Benchmark for β-OsP4 (P-1)

Density
- calculated, r2SCAN+rVV10: 6.7 g/cm³
- calculated, HSE06 hybrid DFT: 6.75 g/cm³
- calculated, r2SCAN meta-GGA: 6.66 g/cm³
- lab: 6.73 g/cm³ (h (triclinic), 298 K, X-ray density)

Band gap
- calculated, DFT (PBEsol): 1.19 eV
- calculated, HISS: 2.39 eV
- calculated, SCAN: 1.57 eV
- calculated, MGGAC: 1.81 eV
- calculated, r2SCAN+rVV10: 1.47 eV
- calculated, WC: 1.20 eV
- calculated, optB88-vdW: 1.31 eV
- calculated, TASK: 1.65 eV
- calculated, HSE06 hybrid DFT: 1.99 eV
- calculated, GLLB-SC: 2.06 eV
- calculated, r2SCAN meta-GGA: 1.47 eV
- calculated, B3LYP: 2.50 eV
- calculated, DFT-LDA: 1.19 eV
- calculated, evGW0: 1.84 eV
- lab: 0.6 eV (h, triclinic, powder, 450 to 500 K, thermal gap, twice the resistivity activation energy, resistivity vs temperature)